Computed values

According to DFT-PBEsol, Si diffusion along the Σ13 (431)[-111] symmetric tilt grain boundary in bcc Mo (remark: the same calculation in r2SCAN missed its lab check) has a migration barrier of the pair of substitutional Si and a vacancy on Mo sites (along [-111]) of 1.03 eV, a migration barrier of the pair of substitutional Si and a vacancy on Mo sites (along [2-57]) of 1.46 eV, a migration barrier of the Si interstitial or interstitialcy (along [-111]) of 0.75 eV and a migration barrier of the Si interstitial or interstitialcy (along [2-57]) of 2.55 eV.